{"formula": "orthorhombic CO₂", "sg": "Pbcn", "xc": "HSE06+D3", "remark": "doubtful", "hole effective mass (harmonic mean over directions) [m_0]": 3.579}
{"formula": "cubic AlMn", "sg": "Pm-3m", "case": "(110)-plane biaxial strain: +1%, cell clamped out of plane", "xc": "r²SCAN", "calculated energy band gap [eV]": 0.0}